Simulation summary

Task: estimate the vdW-DF2 result for Cd_Mn in Mn2CoPtNi2Al2 in #115 (1 out of 8) (remark: doubtful: it includes the strain energy of another functional's geometry).
Answer: substitution energy 1.39 eV

Task: estimate the SCAN+rVV10 result for In_Nb in lithium niobium oxide Li2NbO3 in #12 (1 out of 6) (remark: doubtful: it includes the strain energy of another functional's geometry).
Answer: substitution energy 2.84 eV

Task: estimate the PET-OMat-S (machine-learned potential) result for Cd substituting for Pd in TiPd2 in I4/mmm (1 in 18).
Answer: substitution energy 0.46 eV

Task: estimate the optB86b-vdW result for Lu_Sc in barium scandium zirconium oxide Ba3Sc2ZrO9 in #164 (1 out of 4) (remark: doubtful: it includes the strain energy of another functional's geometry).
Answer: substitution energy 0.35 eV

Task: estimate the SevenNet-l3i5 (machine-learned potential) result for Ag_Hf in hafnium nickel silicide HfNi2Si2 in #139 (1 out of 5).
Answer: substitution energy 2.57 eV

Task: estimate the HSE06 result for Rb_Sr in strontium indium tin oxide SrIn2SnO6 in #146 (1 out of 4) (remark: doubtful: it includes the strain energy of another functional's geometry).
Answer: substitution energy 6.18 eV

Q: What does SevenNet-0 (machine-learned potential) give for Pt_Ni (12-fold site) in Ni4GeSi in #99 (1 out of 16)?
A: The substitution energy is -0.09 eV.

Q: What does PBEsol give for Ni substituting for Hf (4-fold site) in Hf3Si2 in P4/mbm (1 in 18)?
A: The substitution energy is 1.43 eV.

Q: What does r²SCAN+rVV10 give for Fe_Pd in Pd-Ag-Zn compound Pd2AgZn in #225 (1 out of 16)?
A: The substitution energy is 1.75 eV.

Q: What does r²SCAN give for Fe_Mo (next to 12 Al) in Ti-Mo-Al compound TiMo2Al8 in #8 (1 out of 10)?
A: The substitution energy is 1.07 eV.

Task: estimate the PET-OMAD-S (machine-learned potential) result for Cu_Au in La-Au-Ga compound La2AuGa7 in #115 (1 out of 4).
Answer: substitution energy 0.59 eV

Q: What does r²SCAN give for Sn_Nb in a sheet of palladium niobium telluride PdNb2Te6 (1 out of 6)?
A: The substitution energy is 2.53 eV.